1. a-InGaZnO4 model prepared by cooling at 3 K/ps, Zn atom (bonded to 4 O at 1.90 to 2.13 Å), defect-free, quenched sample 5: r2SCAN with semicore states (remark: such values missed their lab check; a learned potential made the glass) quadrupole coupling C_Q of ⁶⁷Zn -30.6 MHz